Computed values

An O atom (bonded to 2 In and 2 Ga; 2.67 Å from the defect) at an O vacancy holding two H (charge +2; as one H on metal and a hydroxyl; the missing O was bonded to 2 In and 2 Ga; nearest metals Ga at 1.8 Å, In at 2.0 Å, Ga at 2.4 Å, In at 2.6 Å and In at 3.7 Å) in amorphous InGaZnO4 generated with a cooling rate of 270 K/ps was studied in LAK on r2SCAN geometries (remark: such values missed their lab check; a learned potential made the glass), where its ¹⁷O quadrupolar coupling constant C_Q equals 4.18 MHz.

An O atom (bonded to 4 Zn; 3.62 Å from the defect) at interstitial H (charge +1; as a hydroxyl; nearest metals Zn at 2.5 Å, Zn at 2.5 Å, Zn at 2.6 Å, Zn at 2.6 Å and Zn at 2.6 Å) in a-In-Zn-O (cation ratio In:Zn = 1:3) was studied in DFT (r2SCAN) (remark: such values missed their lab check; a learned potential made the glass; includes a lasting rearrangement of the glass; the sign means little, as η is near 1), where its ¹⁷O quadrupolar coupling constant C_Q equals 2.91 MHz and its quadrupolar asymmetry equals 0.91.